DFT results

Compound	Space group	Case	Theory	Remark	Result
ZrSiC2	P63mc	-3% biaxial strain in the (0001) plane, other dimensions held	PBEsol	-	mean distance to the nearest neighbour 1.939 Å; shortest distance from C to its first shell of neighbours 1.879 Å; longest distance from C to its first shell of neighbours 2.081 Å
CNbSiSn	Cm	-	PBEsol	-	volume 16.0 Å³/atom
Al₂BInN₄	P3m1	-	B3LYP	-	calculated smallest direct gap 2.826 eV
Ti3Mo5CN7	Cm	-	revTPSS	-	density of states within about 0.4 eV of the Fermi level 0.390 states/eV per atom
PbSi4C5	R3m	-	PBE	doubtful: the gap is so narrow that the bands may be crossed or inverted	calculated smallest direct gap 0.964 eV
Co2CrGa	Fm-3m	-	MACE-MPA-0 (machine-learned potential)	-	shear modulus (Hill average) 64.93 GPa; Young's modulus (Hill average) 173.1 GPa; elastic constant C11 200.9 GPa; elastic constant C12 158.5 GPa; elastic constant C44 131.1 GPa; Poisson's ratio (Hill average) 0.333
SeTeW	P6̄m2	-	PBE0@PBE	-	calculated smallest direct gap 1.847 eV
WSiC2	P63mc	-3% uniaxial strain along [0001]	MACE-MPA-0 (machine-learned potential)	-	volume 11.6 Å³/atom